DFT results

With r2SCAN, we obtain for monoclinic ordered NbAs0.5P0.5 (No. 7) a ΔH_mix relative to NbP (I41md) and NbAs (I41md) of 17.03 meV atom⁻¹. With LDA, we obtain for Nb8As5P3 (P1) (remark: doubtful: it includes the strain energy of another functional's geometry) a ΔH_mix relative to NbP (I41md) and NbAs (I41md) of 11.56 meV atom⁻¹.